First-principles data

We ran PET-OMat-S (machine-learned potential) on Li2CoCuO4 [I-4m2] and found that its K_0 is 114 GPa.